Computed values

Formula, Symmetry, Case, Method, Remark, Result, experiment
monoclinic Fe5Ga, "C2/m, No. 12", +2.4% uniaxial deformation along [010], PBEsol+SOC, -, magnetic moment 1.90 μB per atom, -
orthorhombic W2TaAl3, "Cmmm, No. 65", -, OFR2, -, density of states within about 0.2 eV of the Fermi level 0.497 states/eV per atom, -
tetragonal HfTiN2S, "I4mm, No. 107", ε_biax = +1% in the (001) plane, r²SCAN, -, lowest optical phonon at the zone centre (negative if imaginary) 67.72 cm⁻¹, -
trigonal MgCd3S4, "P3m1, No. 156", "uniaxial ε_[0001] = +3%, ε⊥ = 0", HSE06, -, "calculated smallest direct gap 2.376 eV; energy relative to the unstrained cell 6.411 meV/atom; uniaxial stress, positive in tension 2.740 GPa", -
monoclinic CdMg3ZnS2Te3, "Cm, No. 8", ε_biax = -1.6% in the (001) plane, r²SCAN, -, static dielectric constant 8.5, -
TiSe2, Fd-3m, on the lattice of TiS2, r²SCAN, without LO-TO splitting, highest zone-center phonon 348 cm⁻¹, -
tetragonal Sc3GaN4, "I4/mmm, No. 139", under 2.5 GPa pressure, PBEsol, without LO-TO splitting, highest zone-center phonon 566 cm⁻¹, -
α-BiFeO3, -, "uniaxial ε_[0001] = -1.5%, ε⊥ = 0", HSE06, -, lowest optical phonon at the zone centre (negative if imaginary) 79.72 cm⁻¹, -
Zr2V2CN3, Pm, -, PET-MAD-S 1.6 (machine-learned potential), -, shear modulus (Hill average) 137.1 GPa; Young's modulus (Hill average) 339.7 GPa; Poisson's ratio (Hill average) 0.239; longitudinal speed of sound in a polycrystal 7.763 km/s; transverse speed of sound in a polycrystal 4.548 km/s; elastic Debye temperature 683.6 K, -
tetragonal CdHgZn2Te4, "P-42m, No. 111", -, PBEsol, -, hole mass (harmonic mean over directions) 0.093 m_e; shear modulus (Hill average) 18.18 GPa; Young's modulus (Hill average) 48.15 GPa; elastic constant C11 60.34 GPa; elastic constant C12 37.69 GPa, -
Cd2Be3S3Se2, Imm2, -, r²SCAN+rVV10, -, volume 19.2 Å³ per atom, -
MAX-phase V2GaN, -, -, HSE06, -, calculated band gap 0.00 eV, -
C15 NbCo2, "Fd-3m, No. 227", ε_biax = +1% in the (001) plane, PBEsol, -, "density of states within about 0.2 eV of the Fermi level 1.591 states/eV per atom; energy relative to the unstrained cell 3.194 meV/atom; mean in-plane stress, positive in tension 3.973 GPa", -
orthorhombic RuNO2F6, "Cmmm, No. 65", -, optPBE-vdW, -, volume 13.3 Å³ per atom, -
InAl3Sb2As2, Cm, -, MACE-MPA-0 (machine-learned potential), -, volume 27.8 Å³ per atom, -
trigonal GaAlTeS, "P3m1, No. 156", ε_biax = -1.6% in the (0001) plane, HSE06+D3(BJ), -, calculated band gap 1.31 eV, -
cubic TiPtSi, "F-43m, No. 216", under 8 GPa pressure, HSE06, -, calculated smallest direct gap 2.737 eV, -
orthorhombic RaAlInTe4, "I222, No. 23", -, HSEsol, -, calculated band gap 1.95 eV, -
triclinic Sn3PtS4Se2Te2, "P1, No. 1", -, PET-OMat-S+D3(BJ) (machine-learned potential), -, volume 23.9 Å³ per atom, -
spinel MgIn2O4, Fd-3m, -, PBEsol+D3(BJ), -, volume 12.6 Å³ per atom, -
cubic CuS, "F-43m, No. 216", -, RPA@r²SCAN, -, formation energy -0.24 eV per atom, CuS (P63/mmc): formation enthalpy -53.1 kJ/mol (298 K)
CdCuVO4, Cm, -, r²SCAN, -, formation energy -1.61 eV per atom, -
monoclinic YNi3ZnAl, "P2/m, No. 10", -, r²SCAN, -, phonon-limited resistivity at 300 K 13.7 μΩ cm, -
trigonal Mg3Cd3Se5Te, "P3m1, No. 156", "uniaxial ε_[0001] = -2.4%, ε⊥ = 0", DD-RSH-CAM, -, calculated smallest direct gap 2.010 eV, -